- isolated slab with 6 metal-atom layers built from bulk ferroelectric Pca21 HfO2 in the (001) orientation, P ∥ c, 1×2 supercell of area 52 Å², 2 OH⁻/H⁺ adsorbate pairs on the +/− polar faces, 2 In on Hf sites plus 1 V_O, dopants in the first cation layer at the + face: r2SCAN on r2SCAN+rVV10 geometries (remark: the same calculation in r2SCAN+rVV10 missed its lab check; includes a lasting rearrangement of the host) segregation energy from the film's middle (negative if favorable) -0.145 eV per In